Computed values

Within HSE06+SOC, electrons in TiZr$_{2}$Pb$_{3}$O$_{9}$ in No. 8 is found to have a maximum power factor per unit relaxation time (PF/τ) at 300 K of 7.9 ×10¹⁰ W/(m K² s), a maximum power factor per unit relaxation time (PF/τ) at 600 K of 21 ×10¹⁰ W/(m K² s) and a maximum power factor per unit relaxation time (PF/τ) at 900 K of 31 ×10¹⁰ W/(m K² s).

Within r2SCAN+SOC, electrons in GaMgLa in No. 189 (remark: The undoped crystal's own electrons and holes change the coefficient by 10 μV/K or more up to 10²¹ per cm³ at 300 K, up to 10²¹ at 600 K and up to 10²¹ at 900 K, and the second set's often at heavier doping and lower temperature too. Those values hang on the overlap, and on giving electrons and holes the same relaxation time. r2SCAN can close a real gap. HSE06 gives these bands no gap) is found to have a maximum power factor per unit relaxation time (PF/τ) at 300 K of 9.4 ×10¹⁰ W/(m K² s), a maximum power factor per unit relaxation time (PF/τ) at 600 K of 19 ×10¹⁰ W/(m K² s) and a maximum power factor per unit relaxation time (PF/τ) at 900 K of 16 ×10¹⁰ W/(m K² s).

Within r2SCAN+SOC, electrons in Ba2CaSeO6 in Fm-3m is found to have a maximum S²σ/τ at 300 K for abs(S) ≥ 100 μV/K of 2.9 ×10¹⁰ W/(m K² s) and a maximum S²σ/τ at 600 K for abs(S) ≥ 100 μV/K of 9.5 ×10¹⁰ W/(m K² s).

Holes in Cu3ScS3 in R-3 was studied in r2SCAN+SOC (remark: The undoped crystal's own electrons and holes change the coefficient by 10 μV/K or more up to 10¹⁸ per cm³ at 900 K, and the second set's often at heavier doping and lower temperature too. Those values hang on the gap, and on giving electrons and holes the same relaxation time. r2SCAN usually makes a gap too narrow. HSE06 gives these bands a gap of 1.95 eV), where its maximum S²σ/τ at 300 K for abs(S) ≥ 100 μV/K equals 15 ×10¹⁰ W/(m K² s).

Electrons in half-Heusler TiNiSn in F-43m was studied in r2SCAN+SOC (remark: The undoped crystal's own electrons and holes change the coefficient by 10 μV/K or more up to 10¹⁹ per cm³ at 600 K and up to 10²⁰ at 900 K, and the second set's often at heavier doping and lower temperature too. Those values hang on the gap, and on giving electrons and holes the same relaxation time. HSE06 gives these bands a gap of 0.60 eV), where its maximum power factor per unit relaxation time (PF/τ) at 300 K equals 15 ×10¹⁰ W/(m K² s), its maximum power factor per unit relaxation time (PF/τ) at 600 K equals 39 ×10¹⁰ W/(m K² s) and its maximum power factor per unit relaxation time (PF/τ) at 900 K equals 65 ×10¹⁰ W/(m K² s).

Within HSE06+SOC, electrons in M-Nb$_{2}$O$_{5}$ in No. 139 is found to have a maximum power factor per unit relaxation time (PF/τ) at 300 K of 3.1 ×10¹⁰ W/(m K² s), a maximum power factor per unit relaxation time (PF/τ) at 600 K of 6.9 ×10¹⁰ W/(m K² s) and a maximum power factor per unit relaxation time (PF/τ) at 900 K of 10 ×10¹⁰ W/(m K² s).

Within HSE06+SOC, holes in MgHgTe2 in R3m is found to have a maximum S²σ/τ at 300 K for abs(S) ≥ 100 μV/K of 4.8 ×10¹⁰ W/(m K² s).

Within HSE06+SOC, holes in GaNbO4 in P2/c is found to have a maximum power factor per unit relaxation time (PF/τ) at 300 K of 30 ×10¹⁰ W/(m K² s), a maximum power factor per unit relaxation time (PF/τ) at 600 K of 48 ×10¹⁰ W/(m K² s) and a maximum power factor per unit relaxation time (PF/τ) at 900 K of 52 ×10¹⁰ W/(m K² s).

Electrons in CdAg$_{2}$SiTe$_{3}$Se in No. 8 was studied in r2SCAN+SOC (remark: The undoped crystal's own electrons and holes change the coefficient by 10 μV/K or more up to 10¹⁸ per cm³ at 900 K, and the second set's often at heavier doping and lower temperature too. Those values hang on the gap, and on giving electrons and holes the same relaxation time. r2SCAN usually makes a gap too narrow. HSE06 gives these bands a gap of 1.01 eV), where its maximum S²σ/τ at 300 K for abs(S) ≥ 100 μV/K equals 1.2 ×10¹⁰ W/(m K² s), its maximum S²σ/τ at 600 K for abs(S) ≥ 100 μV/K equals 7.7 ×10¹⁰ W/(m K² s) and its maximum S²σ/τ at 900 K for abs(S) ≥ 100 μV/K equals 23 ×10¹⁰ W/(m K² s).

Within HSE06+SOC, holes in weberite-type Ca$_{2}$Sb$_{2}$O$_{7}$ is found to have a maximum power factor per unit relaxation time (PF/τ) at 300 K of 14 ×10¹⁰ W/(m K² s), a maximum power factor per unit relaxation time (PF/τ) at 600 K of 25 ×10¹⁰ W/(m K² s) and a maximum power factor per unit relaxation time (PF/τ) at 900 K of 28 ×10¹⁰ W/(m K² s).

Within HSE06+SOC, electrons in MgCu$_{2}$SiSe$_{4}$ in No. 121 is found to have a maximum S²σ/τ at 300 K for abs(S) ≥ 100 μV/K of 1.7 ×10¹⁰ W/(m K² s), a maximum S²σ/τ at 600 K for abs(S) ≥ 100 μV/K of 4.5 ×10¹⁰ W/(m K² s) and a maximum S²σ/τ at 900 K for abs(S) ≥ 100 μV/K of 16 ×10¹⁰ W/(m K² s).

Electrons in Ba3MoO6 in C2/m was studied in r2SCAN+SOC, where its maximum S²σ/τ at 300 K for abs(S) ≥ 100 μV/K equals 10 ×10¹⁰ W/(m K² s).

Within HSE06+SOC, holes in Ca2InNbO6 in P21/c is found to have a maximum power factor per unit relaxation time (PF/τ) at 300 K of 22 ×10¹⁰ W/(m K² s), a maximum power factor per unit relaxation time (PF/τ) at 600 K of 25 ×10¹⁰ W/(m K² s) and a maximum power factor per unit relaxation time (PF/τ) at 900 K of 24 ×10¹⁰ W/(m K² s).

Electrons in SnCdP$_{2}$ chalcopyrite was studied in r2SCAN+SOC, where its maximum S²σ/τ at 600 K for abs(S) ≥ 100 μV/K equals 2.9 ×10¹⁰ W/(m K² s).

Within HSE06+SOC, holes in CdMgS$_{2}$ in No. 115 is found to have a maximum S²σ/τ at 300 K for abs(S) ≥ 100 μV/K of 17 ×10¹⁰ W/(m K² s).

Within HSE06+SOC, holes in Ba2GaTaO6 in Fm-3m is found to have a maximum power factor per unit relaxation time (PF/τ) at 300 K of 35 ×10¹⁰ W/(m K² s), a maximum power factor per unit relaxation time (PF/τ) at 600 K of 64 ×10¹⁰ W/(m K² s) and a maximum power factor per unit relaxation time (PF/τ) at 900 K of 79 ×10¹⁰ W/(m K² s).